First-principles data

The band of the O-H stretch of weakly hydrogen-bonded OH bonded to Si (the lower in wavenumber of 2 such; one mode per cell) at the reacting site before the step O-HfI3* + H → O-HfI2* + HI (earlier: HfI4 binds at O-H and loses I as HI) on α-cristobalite SiO2(101) slab bearing 4.9 single silanols (≡Si-OH) per square nanometer of surface (1.6 nm² cell) was studied in DFT (PBEsol) (remark: not checked against measurements), where its IR intensity per cell from the dynamic dipole normal to the surface equals 130 km/mol.